Calculated properties

According to r2SCAN molecular dynamics, the recoil ejection of Cl from the surface of (111)-oriented Si slab with one Si-H bond per top atom, to which 1.7 HCl per nm² is then added (Cl atom 0.26 Å below the topmost atom, with 1 Cl-Si bond to the surface, 4.911 eV recoil along the outward surface normal, 1.15 nm² cell, 0 K, single trajectory) has a max. Cl restoring force of 2.64 eV/Å, an outward normal displacement of Cl at peak force of 0.51 angstrom, a polar emission angle as the Cl comes clear of the surface of 1 degrees, an in-plane kinetic energy of Cl on leaving the surface of 0.00 eV, a kinetic energy of the substrate when Cl clears the surface of 0.22 eV and a largest substrate-atom displacement u$_{max}$ at the instant the emitted Cl gets clear of 0.32 angstrom.